Calculated properties

Li2Ba2ZrS5 (space group C2/m), (010) surface, 8.0 Å film by HSE06 → γ_surf 0.52 J/m^2
Cd3PbS4 (space group Cm), (010) surface, t_film = 10.5 Å by r2SCAN+SOC (remark: doubtful: it includes the strain energy of another functional's geometry) → γ_surf 0.34 J/m^2
FeSb2O6 (space group P42/mnm), (100) surface, t_film = 4.7 Å by N12 (remark: doubtful: it includes the strain energy of another functional's geometry) → γ_surf 1.05 J/m^2
Ga2InBAs4 (space group R3m), (11-20) surface, t_film = 9.8 Å by HSE06 (remark: doubtful: it includes the strain energy of another functional's geometry) → γ_surf 0.35 J/m^2
Ba5O4 (space group I4/m), (101) surface, t_film = 9.3 Å by HSE06 (remark: doubtful: it includes the strain energy of another functional's geometry) → γ_surf 0.23 J/m^2
Al4Ti2Hf (space group I4/mmm), (101) surface, t_film = 4.1 Å by HISS (remark: doubtful: it includes the strain energy of another functional's geometry) → γ_surf 1.98 J/m^2
CsIO3 (space group Pmn21), (110) surface, 15.0 Å film by PBEsol → γ_surf 0.24 J/m^2
Al4RhY2Ge2 (space group I4/mmm), (100) surface, t_film = 4.2 Å by WC (remark: doubtful: it includes the strain energy of another functional's geometry) → γ_surf 1.52 J/m^2